DFT results

According to r2SCAN+rVV10, Hf0.5Zr0.5O2 with molybdenum on 12.5% of its cation sites and charge-compensating vacancies on 6.25% of its cation sites, in the polar orthorhombic Pca2_1 phase (stress-free, Zr14Hf12Mo4O64 SQS supercell, one configuration) has a mean net Bader charge of Mo of 2.88 e, a mean net Bader charge of Hf of 2.72 e, a mean net Bader charge of Zr of 2.69 e and a mean net Bader charge of O of -1.28 e. At the DFT-r2SCAN level, a random bcc Mo0.75Ta0.25 alloy shows a mean Bader charge per Mo atom of -0.16 e and a mean Bader charge per Ta atom of 0.47 e.